Calculated properties

Pt4Pd3Rh (Immm)
functional: DFT (r2SCAN)
CIELAB lightness L*: 91
CIELAB a* (+ red, − green): 0.00
color parameter b*: 4
colour coordinate C* (CIELAB): 4

Pd4NbGe (C2/c)
functional: DFT (r2SCAN)
CIELAB lightness L*: 79
CIELAB a* (+ red, − green): -1
color parameter b*: 1
colour coordinate C* (CIELAB): 2

Ba2Au6GeSi (C2/m)
functional: DFT (r2SCAN)
CIELAB lightness L*: 79
CIELAB a* (+ red, − green): 2
color parameter b*: 4
colour coordinate C* (CIELAB): 4

SnPt6Pd (P4/mmm)
functional: DFT (r2SCAN)
CIELAB lightness L*: 83
CIELAB a* (+ red, − green): -1
color parameter b*: 4
colour coordinate C* (CIELAB): 4

AlRuFeSi (F-43m)
functional: DFT (r2SCAN)
CIELAB lightness L*: 73
CIELAB a* (+ red, − green): -4
color parameter b*: 8
colour coordinate C* (CIELAB): 9

CuBaGe (Pnma)
functional: DFT (r2SCAN)
CIELAB lightness L*: 72
CIELAB a* (+ red, − green): 0.00
color parameter b*: 9
colour coordinate C* (CIELAB): 9

Cu2Ni2Ti (Immm)
functional: DFT (r2SCAN)
CIELAB lightness L*: 79
CIELAB a* (+ red, − green): -1
color parameter b*: -2
colour coordinate C* (CIELAB): 2

BiZnMg6 (Amm2)
functional: DFT (r2SCAN)
CIELAB lightness L*: 93
CIELAB a* (+ red, − green): -1
color parameter b*: 0.00
colour coordinate C* (CIELAB): 1

GaAu6Ge2 (C2/m)
functional: DFT (r2SCAN)
CIELAB lightness L*: 88
CIELAB a* (+ red, − green): 0.00
color parameter b*: 5
colour coordinate C* (CIELAB): 5

Ni4Pr3Ge4 (Immm)
functional: DFT (r2SCAN)
CIELAB lightness L*: 72
CIELAB a* (+ red, − green): 5
color parameter b*: 11
colour coordinate C* (CIELAB): 12

Sr3Au4Ge4 (Immm)
functional: DFT (r2SCAN)
CIELAB lightness L*: 78
CIELAB a* (+ red, − green): 4
color parameter b*: 8
colour coordinate C* (CIELAB): 9

AlAgNi6 (P4/mmm)
functional: DFT (r2SCAN)
CIELAB lightness L*: 85
CIELAB a* (+ red, − green): -1
color parameter b*: 4
colour coordinate C* (CIELAB): 4

AuCuSc4C2 (P-6m2)
functional: DFT (r2SCAN)
CIELAB lightness L*: 77
CIELAB a* (+ red, − green): -1
color parameter b*: -3
colour coordinate C* (CIELAB): 3

Au4Pd2La (I4/mmm)
functional: DFT (r2SCAN)
CIELAB lightness L*: 77
CIELAB a* (+ red, − green): 3
color parameter b*: 4
colour coordinate C* (CIELAB): 5

Ag2CuMg (I-4m2)
functional: DFT (r2SCAN)
CIELAB lightness L*: 93
CIELAB a* (+ red, − green): -1
color parameter b*: 34
colour coordinate C* (CIELAB): 34

Pd5Ni2La4 (P2/m)
functional: DFT (r2SCAN)
CIELAB lightness L*: 74
CIELAB a* (+ red, − green): 1
color parameter b*: 0.00
colour coordinate C* (CIELAB): 1

CuMnHf4 (P4/mmm)
functional: DFT (r2SCAN)
CIELAB lightness L*: 77
CIELAB a* (+ red, − green): 3
color parameter b*: 2
colour coordinate C* (CIELAB): 3

Ga4ZnCa5 (P4/mmm)
functional: DFT (r2SCAN)
CIELAB lightness L*: 82
CIELAB a* (+ red, − green): 5
color parameter b*: 5
colour coordinate C* (CIELAB): 8

MnHfSi (P-62m)
functional: DFT (r2SCAN)
CIELAB lightness L*: 77
CIELAB a* (+ red, − green): 0.00
color parameter b*: 8
colour coordinate C* (CIELAB): 8

Al2AuMg8 (Immm)
functional: DFT (r2SCAN)
CIELAB lightness L*: 91
CIELAB a* (+ red, − green): 0.00
color parameter b*: -2
colour coordinate C* (CIELAB): 2

La3ZnGa2 (P-3m1)
functional: DFT (r2SCAN)
CIELAB lightness L*: 83
CIELAB a* (+ red, − green): -5
color parameter b*: 2
colour coordinate C* (CIELAB): 5

Zn3IrNi2Zr3 (P-62m)
functional: DFT (r2SCAN)
CIELAB lightness L*: 78
CIELAB a* (+ red, − green): -6
color parameter b*: -2
colour coordinate C* (CIELAB): 6

Cr3Ta2Ge (P63/mmc)
functional: DFT (r2SCAN)
CIELAB lightness L*: 81
CIELAB a* (+ red, − green): 1
color parameter b*: 2
colour coordinate C* (CIELAB): 3

Hf2MoPt (Fm-3m)
functional: DFT (r2SCAN)
CIELAB lightness L*: 78
CIELAB a* (+ red, − green): 2
color parameter b*: 6
colour coordinate C* (CIELAB): 6